Computed values

## non-crystalline In-Zn oxide of metal composition In:Zn = 1:2, Zn atom (bonded to 4 O; 2.54 Å from the defect) at interstitial H (charge -1; as a hydroxyl; nearest metals Zn at 2.2 Å, Zn at 2.4 Å, Zn at 2.5 Å, In at 2.7 Å and In at 2.7 Å)
LAK on r²SCAN geometries results
remark: such values missed their lab check; a learned potential made the glass; metals trap two of the electrons, and in HSE06 such forms are almost never as stable as charge +1; includes a lasting rearrangement of the glass
⁶⁷Zn quadrupole coupling C_Q (eQV_zz/h): 17.8 MHz